1. AgMn<sub>4</sub>Se<sub>8</sub> [F-43m]: HSE06 calculated band gap 0.00 eV